r2SCAN shifted to the HSE06 gap gives In2GeF6 [P-3m1] an index of refraction at 589 nm for light polarized perpendicular to the c-axis of 1.87 and a refractive index along the c axis at 589 nm of 1.84.
r²SCAN predicts that tetragonal LuFe₂Si₂ [I4/mmm] has an imaginary part of the interband dielectric function at 3 eV of 11 and an imaginary part of the interband dielectric function at 5 eV of 8.5.
r²SCAN predicts that the 193Ir nuclear gamma resonance (NGR) spectrum of tetragonal CaIr₄B₄ [P4₂/n] has an Ir IS vs. Ir metal of 0.08 mm/s.
r²SCAN predicts that rhombohedral Ba₃Pd₇Ga₂ [R-3m] has a Ba-5d N(E_F) per eV per Ba atom of 0.30, a Pd-4d N(E_F) per eV per Pd atom of 0.16, a Ga-4s N(E_F) per eV per Ga atom of 0.066 and a Ga-4p N(E_F) per eV per Ga atom of 0.47.